Simulation summary

| formula | symmetry | functional | result | lab value |
|---|---|---|---|---|
| CaF<sub>7</sub>LaPb | Imm2 | r²SCAN | density 6.08 g/cm³; cohesive energy 5.30 eV/atom | - |
| B<sub>2</sub>CsO<sub>6</sub>Ta | Amm2 | r²SCAN | density 4.90 g/cm³; energy above competing phases -19 meV/atom; cohesive energy 6.60 eV/atom | - |
| As<sub>4</sub>Sn<sub>3</sub>Y | P4/mmm | r²SCAN | density 6.37 g/cm³; cohesive energy 3.60 eV/atom; states at Fermi level 0.312 per eV per atom | - |
| GeHfS | P4/nmm | r²SCAN | density 9.02 g/cm³; energy above competing phases -42 meV/atom; cohesive energy 5.58 eV/atom; states at Fermi level 0.13 per eV per atom | density = 9.09 g/cm³ (tetragonal, X-ray density) |
| Ca<sub>3</sub>Pt | Cmcm | LDA | density 4.67 g/cm³; states at Fermi level 0.37 per eV per atom | - |
| BGeSc | I4<sub>1</sub>md | r²SCAN | density 5.19 g/cm³; energy above competing phases 264 meV/atom; cohesive energy 5.17 eV/atom; states at Fermi level 0.08 per eV per atom | - |
| AuHgRa<sub>2</sub> | Fm-3m | r²SCAN | density 9.58 g/cm³; energy above competing phases 63 meV/atom; cohesive energy 2.25 eV/atom; states at Fermi level 0.95 per eV per atom | - |
| YBeB | P-6m2 | r²SCAN | density 4.23 g/cm³; energy above competing phases 137 meV/atom; cohesive energy 4.95 eV/atom; states at Fermi level 0.39 per eV per atom | - |
| BCY | Cmcm | r²SCAN | density 4.76 g/cm³; energy above competing phases 55 meV/atom; cohesive energy 6.53 eV/atom; states at Fermi level 0.19 per eV per atom | - |
| AuCl<sub>4</sub>Cu | C2/c | rev-vdW-DF2 | density 4.71 g/cm³ | - |
| BiO<sub>4</sub>Tl<sub>5</sub> | C2/m | optB86b-vdW | density 10.15 g/cm³; energy above competing phases 79 meV/atom; states at Fermi level 0.07 per eV per atom | - |
| ClRhTe | Pmmn | r2SCAN+rVV10 | density 6.33 g/cm³; energy above competing phases 56 meV/atom; cohesive energy 3.86 eV/atom; states at Fermi level 0.20 per eV per atom | - |
| GePb<sub>3</sub>Se<sub>5</sub>Sr | R3m | r2SCAN+rVV10 | density 7.00 g/cm³; energy above competing phases 62 meV/atom; cohesive energy 3.76 eV/atom | - |
| Cl<sub>3</sub>Ge<sub>2</sub>Li | P-3m1 | r2SCAN+D4 | density 2.74 g/cm³; energy above competing phases 56 meV/atom | - |
| Bi<sub>2</sub>La<sub>4</sub>O<sub>10</sub>SSe<sub>2</sub> | Pc | r²SCAN | density 6.40 g/cm³; cohesive energy 5.54 eV/atom | - |
| LiNaS<sub>2</sub>Zn | P3m1 | r²SCAN | density 2.91 g/cm³; energy above competing phases -14 meV/atom; cohesive energy 3.26 eV/atom | LiNaS2Zn (P-3m1): density = 2.885 g/cm³ (calculated from X-ray cell) |
| CaMgO<sub>6</sub>Ti<sub>2</sub> | P4<sub>2</sub>mc | r²SCAN | density 4.03 g/cm³; energy above competing phases 29 meV/atom; cohesive energy 6.34 eV/atom | - |
| Na6Te5 | Imm2 | r²SCAN | density 3.66 g/cm³; cohesive energy 2.48 eV/atom | - |
| SrYbPbH2 | I4mm | r²SCAN | density 7.59 g/cm³; cohesive energy 2.98 eV/atom; states at Fermi level 0.92 per eV per atom | - |
| BiCsMo<sub>2</sub>O<sub>8</sub> | P-3m1 | r²SCAN | density 4.15 g/cm³; energy above competing phases 29 meV/atom; cohesive energy 5.11 eV/atom | - |
| BaI<sub>6</sub>Pb<sub>2</sub> | P-62m | r2SCAN+rVV10 | density 6.35 g/cm³; energy above competing phases 83 meV/atom; cohesive energy 3.01 eV/atom | - |
| B<sub>4</sub>MgMn<sub>2</sub> | Immm | r²SCAN | density 4.73 g/cm³; energy above competing phases 71 meV/atom; cohesive energy 4.98 eV/atom; states at Fermi level 0.30 per eV per atom | - |
| PSnSr | P4/nmm | r²SCAN | density 4.58 g/cm³; energy above competing phases -18 meV/atom; cohesive energy 3.69 eV/atom; states at Fermi level 0.28 per eV per atom | - |
| Co2GeSi | P21 | r²SCAN | density 8.06 g/cm³; energy above competing phases 70 meV/atom; cohesive energy 4.72 eV/atom; states at Fermi level 0.19 per eV per atom | - |